[CCSD(T)//PBE0-D3(BJ)] gas-phase reaction SiH3Et → SiH4 + C2H4 (remark: not checked against measurements): Δ‡H at 298 K (one step) = 335.4 kJ/mol
[ωB97M-V//PBE0-D3(BJ)] gas-phase reaction GeMe3(OEt) → GeHMe3 + MeCHO (remark: not checked against measurements): Δ‡H at 298 K (one step) = 254.9 kJ/mol, ΔG^‡ for one step at 298 K, 1 bar = 257 kJ/mol, ΔG^‡ for one step at 500 K, 1 bar = 258 kJ/mol, ΔG^‡ for one step at 700 K, 1 bar = 258 kJ/mol
[rev-vdW-DF2//PBE0-D3(BJ)] gas-phase reaction SiCl3N(C(CH3)(NCH(CH3)2))(CH(CH3)2) → CH3CH(CH3)NC(CH3)NC(CH3)CH3 + SiHCl3 (remark: the same calculation in ωB97M-V missed its lab check on main-group barriers): one-step enthalpy of activation, 298 K = 186.5 kJ/mol
[PBE0-D3(BJ)] the gas-phase reaction BiH2(hmds) → BiH + SiMe3(NHSiMe3), hmds: bis(trimethylsilyl)amido (remark: not checked against measurements; the products need a change of spin): Δ‡H at 298 K (one step) = 133.7 kJ/mol, activation entropy ΔS‡ at T = 298 K and p = 1 bar for a single step = 2 J/(mol K)
[ωB97M-V//ωB97X-D3(BJ)] the gas-phase reaction MoH2Cp2 + SiH3NHSiH3 → MoH(N(SiH3)2)Cp2 + H2, second reactant: a molecular model of an imide bridge; surface modeled: silicon nitride (remark: not checked against measurements): ΔH‡(298 K) relative to separated reactants on the singlet surface = 224.1 kJ/mol
[ωB97M(2)//PBE0-D3(BJ)] gas-phase reaction Pd(hfac)2 + HF → PdF(hfac) + Hhfac, hfac: hexafluoroacetylacetonato (remark: not checked against measurements; the saddle lies below the separated products; the barrier from the reactants' complex may be much higher): one-step enthalpic barrier at 298 K, measured from the isolated reactants = 73.9 kJ/mol
[PW6B95-D3(BJ)//ωB97X-D3(BJ)] gas-phase oxidative addition RhCp + H2O → RhHCp(OH) (remark: the same calculation in ωB97M-V missed its lab check on activation energies): Δ‡H at 298 K (triplet PES, referenced to separated reactants) = 48.4 kJ/mol
[CCSD(T)//ωB97X-D3(BJ)] ligand-exchange pathway from TiF4 + SiH(CH3)3 to TiHF3 + SiF(CH3)3 in the gas phase (remark: not checked against measurements; its basis overbinds saddles with such heavy atoms, so the barrier is probably too low): ΔH‡(298 K) relative to separated reactants on the singlet surface = 85.3 kJ/mol
[r2SCAN-D4//PBE0-D3(BJ)] gas-phase reaction Si(NMe2)3(OMe) → SiH(NMe2)3 + HCHO (remark: not checked against measurements): Δ‡H at 298 K (one step) = 293.6 kJ/mol
[r2SCAN-D4//ωB97M-V] gas-phase reaction Ca(OiPr)2 → CaH(OiPr) + Me2CO (remark: not checked against measurements; the saddle lies below the separated products): Δ‡H at 298 K (one step) = 117.7 kJ/mol
[ωB97M-V//PBE0-D3(BJ)] the gas-phase reaction GaCl2(NEtMe) → GaHCl2 + MeN=CHMe (remark: not checked against measurements): Δ‡H at 298 K (one step) = 162.1 kJ/mol, ΔG^‡ for one step at 298 K, 1 bar = 166 kJ/mol, ΔG^‡ for one step at 500 K, 1 bar = 168 kJ/mol, ΔG^‡ for one step at 700 K, 1 bar = 169 kJ/mol
[r2SCAN-D4//PBE0-D3(BJ)] the gas-phase reaction Sc(OiPr)3 → Sc(OH)(OiPr)2 + propene (remark: not checked against measurements): Δ‡H at 298 K (one step) = 253.5 kJ/mol
[ωB97M-V//PBE0-D3(BJ)] the gas-phase reaction WF4 + SiH4 → WHF3 + SiH3F (remark: not checked against measurements; spin-contaminated; the products need a change of spin; oxidative addition wasn't searched): one-step enthalpic barrier at 298 K, measured from the isolated reactants = 53.0 kJ/mol, apparent Gibbs free energy barrier of the single step at 298 K and 1 bar, relative to infinitely separated reactants = 94 kJ/mol, apparent Gibbs free energy barrier of the single step at 500 K and 1 bar, relative to infinitely separated reactants = 123 kJ/mol, apparent Gibbs free energy barrier of the single step at 700 K and 1 bar, relative to infinitely separated reactants = 152 kJ/mol
[CCSD(T)//ωB97X-D3(BJ)] Nb(CH3)3Cl2 + SiH4 → Nb(SiH3)(CH3)3Cl + HCl (silylation, gas phase) (remark: not checked against measurements; its basis overbinds saddles with such heavy atoms, so the barrier is probably too low): ΔH‡(298 K) relative to separated reactants on the singlet surface = 170.0 kJ/mol
[PBE0-D3(BJ)//ωB97X-D3(BJ)] the gas-phase protolysis TaF5 + CH3CH(CH3)OH → Ta(CH3CH(CH3)O)F4 + HF (remark: the same calculation in ωB97M-V missed its lab check on activation energies; the saddle lies below the separated products): ΔH‡(298 K) relative to separated reactants on the singlet surface = -16.7 kJ/mol
[PW6B95-D3(BJ)//ωB97X-D3(BJ)] gas-phase reaction Hf(CH3O)3Cp + B(OH)(OSiH3)2 → Hf(OB(OSiH3)2)(CH3O)2Cp + CH3OH, second reactant: a molecular model of boron's hydroxyl; surface modeled: silica (remark: not checked against measurements; the saddle lies below the separated products): ΔH‡(298 K) relative to separated reactants on the singlet surface = -17.3 kJ/mol